[DFT (PBEsol)] In2Al2NP3 (P3m1), (11-20) surface, 7.7 Å film: specific surface energy = 0.69 J/m^2
[MACE-MPA-0 (machine-learned potential)] SnCd4S5 (I4/mmm), (110) face, 10.9 Å film: specific surface energy = 0.20 J/m^2
[HSE06 hybrid DFT] Rb2GeBr2I2 (I4/mmm), (100) face, 13.6 Å film: specific surface energy = 0.14 J/m^2
[r2SCAN meta-GGA] SrHF (P4/nmm), (101) face, 13.3 Å film: specific surface energy = 0.39 J/m^2
[MACE-MPA-0 (machine-learned potential)] FeMn2 (C2/c), (001) face, 7.8 Å film: specific surface energy = 2.71 J/m^2
[HISS] Sn4AuIr (P4/mmm), (101) face, 3.8 Å film (remark: doubtful: it includes the strain energy of another functional's geometry): specific surface energy = 0.70 J/m^2
[HSE06 hybrid DFT] ZnNiPd2Sc4 (R-3m), (11-20) face, 6.9 Å film (remark: doubtful: it includes the strain energy of another functional's geometry): specific surface energy = 1.27 J/m^2
[MACE-MPA-0 (machine-learned potential)] BiLaCa2O6 (R-3), (11-20) face, 9.0 Å film: specific surface energy = 0.85 J/m^2
[DFT (PBEsol)] InZnPS (R3m), (11-20) face, 16.0 Å film: specific surface energy = 0.52 J/m^2
[DFT (PBEsol)] FeLa3C3 (Cmcm), (001) face, 13.6 Å film: specific surface energy = 0.99 J/m^2
[vdW-DF3-opt1] BiSc2Se (R-3m), (10-10) face, 6.9 Å film (remark: doubtful: it includes the strain energy of another functional's geometry): specific surface energy = 0.88 J/m^2
[r²SCAN+SOC] AlPdSr2 (R3m), (11-20) face, 17.4 Å film (remark: doubtful: it includes the strain energy of another functional's geometry): specific surface energy = 0.64 J/m^2
[DFT (PBEsol)] cubic ZnO2, (110) face, 5.2 Å film: specific surface energy = 1.39 J/m^2
[r²SCAN+SOC] Pd3Ca2Sb2 (C2/m), (100) face, 14.9 Å film (remark: doubtful: it includes the strain energy of another functional's geometry): specific surface energy = 0.76 J/m^2
[DFT (PBEsol)] AuPtNb (Cmcm), (001) face, 6.9 Å film: specific surface energy = 2.16 J/m^2
[r²SCAN+rVV10] Pt2NiAl4 (R-3m), (10-10) surface, 3.6 Å film: specific surface energy = 2.03 J/m^2
[BLYP] GaNb (I4_1/amd), (001) face, 19.7 Å film (remark: doubtful: it includes the strain energy of another functional's geometry): specific surface energy = 1.67 J/m^2
[BEEF-vdW] V2Ti3N4 (C2/m), (001) face, 18.6 Å film (remark: doubtful: it includes the strain energy of another functional's geometry): specific surface energy = 2.51 J/m^2
[PET-MAD-S 1.6 (machine-learned potential)] AgRaSF (P4/nmm), (100) face, 6.4 Å film: specific surface energy = 0.59 J/m^2
[DFT (PBEsol)] Al3CuPd2 (P-3m1), (11-20) face, 6.4 Å film: specific surface energy = 1.37 J/m^2
[DFT (PBEsol)] SnAg (I4/m), (110) face, 7.5 Å film: specific surface energy = 0.51 J/m^2
[MS2] Al4InP2As3 (Imm2), (100) face, 6.0 Å film (remark: doubtful: it includes the strain energy of another functional's geometry): specific surface energy = 0.91 J/m^2
[HSE06 hybrid DFT] Ti6C3N2 (C2/m), (110) surface, 13.0 Å film (remark: doubtful: it includes the strain energy of another functional's geometry): specific surface energy = 2.97 J/m^2
[r2SCAN meta-GGA] NiCo2La6 (P-31m), (10-10) face, 11.9 Å film (remark: doubtful: it includes the strain energy of another functional's geometry): specific surface energy = 0.93 J/m^2